compound  symmetry  case  method  remark  result
Tl2GeS2  P-3m1, No. 164  -  vdW-DF3-opt2  -  calculated density 7.03 g/cm3; electronic density of states at the Fermi level N(EF) 0.025 per eV per atom
Ag2BeSnS4  I-42m, No. 121  -  r²SCAN  -  cell volume per atom 21 Å³/atom
CoNiPt  P2/m, No. 10  -  r²SCAN  -  cell volume per atom 12 Å³/atom
ε-NiIn  P6/mmm  -  r²SCAN  -  total magnetic moment per atom 0.0 μB/atom
RbTa2W2N5  P-6m2, No. 187  -  r²SCAN  -  total magnetic moment per atom 0.0 μB/atom
KTh2(PO4)3  C2/c  -  r²SCAN  -  total magnetic moment per atom 0.0 μB/atom
RhSnCl5  P21/c, No. 14  (001) surface plane  r²SCAN  -  surface energy γ 0.0 J/m2
Ra2As  P-3m1  (01-12) surface  r2SCAN+rVV10  -  work function φ 2.2 eV
NaBe6Sc4Si12O36  P6/m  -  r²SCAN  the magnetic order is undecided  site magnetic moment (max.) 0.12 Bohr magnetons; magnetization 0.02 T; spin polarization ratio at the Fermi energy (absolute value) 100 %
BiAs3O6  P21, No. 4  -  HSE06  -  calculated Eg (direct) 3.87 eV; calculated fundamental gap including spin–orbit effects 3.60 eV; calculated density 4.76 g/cm3; energy above the convex hull of competing phases 38 meV atom⁻¹
Mn3CoAs4  P-3m1, No. 164  -  r²SCAN  -  total magnetic moment per atom 1.5 μB/atom
KNa2Mg2F7  I4/mmm  -  r2SCAN+rVV10  -  shear elastic modulus 41 GPa; modulus of elasticity 103 GPa
Cs4MgSe3  P-1, No. 2  -  r2SCAN+rVV10  -  total magnetic moment per atom 0.0 μB/atom
BaMoF6  P-1  -  r²SCAN  the magnetic order is undecided  total magnetic moment per atom 0.2 μB/atom
La6Ga2Ge  P-62m  -  r²SCAN  -  total magnetic moment per atom 0.4 μB/atom
LiZr2Ag2Al  P4/mmm, No. 123  -  r²SCAN  -  cell volume per atom 18 Å³/atom